{"compound": "polar o-phase (Pca21) HfO₂ (101) film with 6 layers of metal ions and vacuum on both sides", "system": "polar along c, each face carrying 3 H₂O per 36 Å² cell, with 1 H⁺ fewer on the positive face and 1 more on the negative face", "method": "one-shot HSE06 on r2SCAN+rVV10 orbitals and geometries", "remark": "not checked against measurements", "surface energy (mean of both faces, relative to the crystal and free H2O at 0 K) [J/m²]": -0.03, "energy relative to the bulk monoclinic (P21/c) phase and free H2O at 0 K [meV per cation]": 60.9, "energy of the crystal that it was cut from relative to the bulk monoclinic (P21/c) phase [meV per cation]": 71.9, "energy change from the bare film (per cell, taking up H2O, negative if favorable) [eV]": -8.913}
{"compound": "InGaZnO₄", "space_group": "P2/m", "system": "Se_O, cation-ordered structure, O site coordinated by 1 Ga + 3 In, average distance 2.15 Å, total magnetic moment 0 μB for q = +6 and 1 μB for q = +5, metastable configuration for q = +6", "method": "DD-r2SCAN", "remark": "it has rearranged away from the named sites; the same atoms are lower as another defect; one charge is never the lowest (negative U); an unsure charge correction", "mass-weighted displacement ΔQ between the charge states (+6/+5) [amu^½ Å]": 8.56, "largest displacement of an atom between the charge states (+6/+5) [Å]": 0.88}
{"compound": "LuPdAl", "space_group": "P6̄2m", "system": "r2SCAN-relaxed structure", "method": "LAK + Boltzmann transport with a constant relaxation time", "remark": "the same calculation in r2SCAN missed its lab check on Hall coefficients for a constant mean free path; so anisotropic that a polycrystal's value can lie far from the mean", "ordinary weak-field Hall coefficient at 295 K (negative if electron-like) (field along a) [×10⁻¹⁰ m³/C]": 1.85, "ordinary weak-field Hall coefficient at 295 K (negative if electron-like) (field along c) [×10⁻¹⁰ m³/C]": 1.15, "ordinary weak-field Hall coefficient at 295 K (negative if electron-like) (averaged over directions) [×10⁻¹⁰ m³/C]": 1.62}
{"compound": "t-ZrO₂", "system": "In_Zr", "method": "r2SCAN with HSE06 band edges", "remark": "a further charge may be stable; this method missed its lab check", "only stable charge [e]": -1}
{"compound": "Te-substituted Pca2₁ Hf₀.₅Zr₀.₅O₂, 3.12% of cation sites", "system": "cell and ions relaxed to zero stress, single Zr₁₆Hf₁₅TeO₆₄ SQS cell", "method": "r2SCAN", "remark": "not checked against measurements", "mean optical permittivity": 4.95}
{"compound": "Si-I", "system": "Ti_Si, charge -1, spin 1/2, about D2d symmetry, nucleus: Si with 4 Si at 2.36 Å, 6.66 Å from the atom with the most spin, mean of 8 alike", "method": "PBEsol on HSE06 geometries", "remark": "sensitive to the k-mesh; rough, as it's sensitive to the k-mesh; the isotropic part lacks core polarization", "isotropic ²⁹Si hyperfine coupling a [MHz]": -8.59, "axial ²⁹Si hyperfine coupling b (A∥ = a + 2b) [MHz]": -0.07}
{"compound": "NbAs", "space_group": "I4₁md", "system": "freestanding 0.69 nm thick membrane with (100) surface orientation, made, slab of 4 atomic layers, ordered H adlayer (2.4 atoms/nm²) on the top surface, 300 K, transport along [001]", "method": "PBEsol on rescaled r2SCAN geometries", "remark": "not checked against measurements; a slightly lower magnetic state may exist; for the clean film: a slightly lower magnetic state may exist", "ratio to the clean film's ballistic conductance (along the same crystal direction)": 1.08}
{"compound": "atomic I adsorbed on Al-terminated θ-CuAl2(001)", "method": "detailed balance with unit sticking on RPBE//rev-vdW-DF2", "remark": "the same calculation in rev-vdW-DF2 missed its lab check on binding energies", "log10 of the desorption rate constant in s⁻¹ (200 °C)": -11.1, "log10 of the desorption rate constant in s⁻¹ (300 °C)": -6.8, "log10 of the desorption rate constant in s⁻¹ (400 °C)": -3.7}
{"compound": "gas-phase dissociative electron attachment e⁻ + HfCl3(OMe) → HfCl3⁻ + OCH3", "method": "PBE0-D3(BJ)//ωB97X-D3(BJ)", "remark": "not checked against measurements", "thermochemical threshold energy at 0 K [eV]": 3.98}
{"compound": "N_O in amorphous In-Ga-Zn-O (In:Ga:Zn = 3:2:1)", "system": "O site, originally CN = 4 with r(Ga–O) = 1.85, 1.97 Å and r(In–O) = 2.25, 2.63 Å", "method": "DD-PBE0", "remark": "a learned potential made the glass; not checked against measurements, and a related check on crystals missed; one site in one model; includes a lasting rearrangement of the glass", "transition level below conduction band (+1/-1) [eV]": 1.64, "transition level above valence band (+1/-1) [eV]": 1.71}
{"compound": "gas-phase dissociative ionization e⁻ + AlMe(O2CH) → AlMe + O2CH⁺ (rearranged) + 2 e⁻", "method": "B2GP-PLYP-D3(BJ)//ωB97X-D3(BJ)", "remark": "not checked against measurements", "thermochemical threshold energy at 0 K [eV]": 11.71}
{"compound": "amorphous In-Ga-Zn oxide (In:Ga:Zn = 2:1:1)", "system": "O atom (bonded to 1 In, 1 Ga and 2 Zn; 3.08 Å from the defect) at interstitial H (charge -1; as H on metal; nearest metals Zn at 1.6 Å, Zn at 1.7 Å, In at 2.6 Å, Ga at 2.9 Å and Zn at 3.2 Å)", "method": "HSE06 on r2SCAN geometries", "remark": "such values missed their lab check; a learned potential made the glass; usually not the lowest form at this charge; includes a lasting rearrangement of the glass; the sign means little, as η is near 1", "quadrupole coupling C_Q of ¹⁷O [MHz]": -3.83}